Crystal; Space group; Case; Theory; Remark; Result
PbGeNAs; P3m1; -; GGA-PBEsol; doubtful; mean Fermi speed 9.650 10⁵ m/s
ordered Zn₀.₅Hg₀.₅Te; R3m; -; PET-OMAD-S (machine-learned potential); -; softest optical mode frequency at q = 0 (negative if unstable) 24.51 cm^-1
ZrMoWTiO8; Pm; -; GGA-PBEsol; -; average nearest-neighbor distance at the 6-coordinate Zr site 2.079 Å
2H-AgNiO₂; P6₃/mmc; -; GGA-PBE; -; E_f -0.66 eV per atom
TiTaW; Imma; -; EAM (force field); without LO-TO splitting; highest phonon wavenumber at q = 0 (without LO–TO splitting) 443 cm^-1
BaAlBO₃F₂; P6̄2c; -0.75% uniaxial strain along [0001]; r²SCAN; doubtful; harmonic mean of the directional hole effective masses 5.174 m_e
HfZrCN; P2₁/m; +2.25% shear strain between [100] and [010]; GGA-PBEsol; -; "avg. NN distance rNN 2.266 Å; d_min(N–first shell) 2.257 Å; longest N bond length in the first coordination shell 2.340 Å"
NbTaMo2Si4; Pmmm; -; PET-MAD-S 1.6 (machine-learned potential); -; volume 15.0 Å³/atom
ordered Cd₀.₂Mg₀.₈Se; I4̄m2; -; HSE; -; calculated minimum direct energy gap 2.918 eV
MnRuCo₂Pb₂; P3̄m1; -0.75% uniaxial strain along [1-100]; GGA-PBE; -; net spin moment 0.93 μB per atom
VSe₂; P3̄m1; -; MS2; not the ground state; "mean density of states in a window of roughly ±0.2 eV centred on EF 0.425 states/eV per atom; mean Fermi speed 2.993 10⁵ m/s; spin polarisation of the electronic states near the Fermi level 36.30 %; highest spin magnetic moment among all atomic sites 1.080 Bohr magnetons"
Rb₄SnO₄; P1̄; +1% uniaxial strain along [100]; WC; -; conduction-band effective mass 0.41 m_e
Al3SbAs2; P3m1; -3% biaxial strain in the (0001) plane; B3PW91; -; calculated band gap 1.54 eV
LuScCl₆; R3; -; PBE+D3(BJ); -; calculated minimum direct energy gap 4.001 eV
SrFe₂Ge₂O₈; P3̄; -; PBE+U; -; highest spin magnetic moment among all atomic sites 4.240 Bohr magnetons
Ba2TiSnO6; P4/mmm; -; GGA-PBE; -; conduction-band effective mass 0.39 m_e